## FePd3Ag [C2/m, no. 12]
PBEsol+DMFT results
remark: doubtful: the cells may differ in a second way, such as a distortion that only some of them made, so their differences needn't come from the stated change
long-time d-shell moment in the paramagnet (maximum over sites): 2.834 μB
instantaneous d-shell moment (maximum over sites): 2.983 μB

## Zn3CdGe2Pb2As8 [C2, no. 5]
HSE06 results
remark: doubtful: it includes the strain energy of another functional's geometry
E_form: -0.14 eV per atom

## MgCoCrS4 [Imma], Bi substituting for S (next to 2 Co, 1 Cr and 1 Mg), 1 in 16
r²SCAN results
unit-cell edge length a: 7.094 Å
cell parameter along the b axis: 7.130 Å
lattice constant c: 10.07 Å
mean distance between the dopant and its 4 nearest neighbours: 2.723 Å
volume change per atom: 2.576 %

## Tl5Te3 [I4/mcm, no. 140], point defect Se_Te (10-fold site), 1 out of 12
LDA results
N(E) within ~0.4 eV of EF: 0.430 states/eV per atom

## Ga6P5Sb [Cm, no. 8], point defect Vac_P^0 (site 1 of 3), 36-atom host supercell
HSE06 results
computed width of the largest electronic gap close to EF: 0.722 eV
computed highest occupied to lowest unoccupied eigenvalue gap: 0.000 eV

## ZrCuAgSi2 [F222]
r²SCAN results
computed VBM–CBM gap: 0.00 eV

## Sr2PdAg3Zn4 [P-4m2, no. 115]
PBEsol results
compression modulus: 66 GPa

## CaAu2AgZn2 [P-3m1, no. 164]
PET-OMAD-S (machine-learned potential) results
remark: without LO-TO splitting
highest optical phonon frequency at Γ: 190 cm-1

## Fr4IrO4 [C2/m], neutral Fr vacancy (6-fold site), 36-atom cell, from the pure elements
PBEsol results
remark: not the ground state
E_f: 1.32 eV

## Ir2Si [Pnma, no. 62], point defect Mn_Si, 1 out of 8
r2SCAN+rVV10 results
N(E) within ~0.4 eV of EF: 0.476 states/eV per atom
spin polarisation in the vicinity of the Fermi level: 12.02 %
total spin magnetic moment of the cell: 3.607 μB
maximum site-projected spin moment: 3.426 μB

## Hf8Sn [I4/mmm, no. 139]
r²SCAN results
N(E) within ~0.2 eV of EF: 0.922 states/eV per atom

## HfO<sub>4</sub>Zn<sub>2</sub> [Imma], B on the Zn site (4-fold site), substituted fraction x = 1/8
PBEsol results
energy of substitution: 1.45 eV